{"compound": "monoclinic ZnMgSiO4", "space_group": "C2/m", "system": "-3% uniaxial strain along [010]", "method": "CHGNet 0.3.0 (machine-learned potential)", "energy relative to the unstrained cell [meV/atom]": 1.107, "uniaxial stress, positive in tension [GPa]": -1.752}
{"compound": "orthorhombic Ti3HfO8", "space_group": "Pmmm", "method": "DFT-PBE", "calculated smallest direct gap [eV]": 1.883}
{"compound": "CdI2-type hafnium disulfide", "method": "PBE0", "calculated band gap [eV]": 2.49, "measured": "band gap = 1.9 eV"}
{"compound": "tetragonal LaB2", "space_group": "I4/mmm", "system": "on the lattice of LaC2", "method": "DFT-PBEsol", "density of states within about 0.2 eV of the Fermi level [states/eV per atom]": 0.436, "mean Fermi velocity [10⁵ m/s]": 6.840}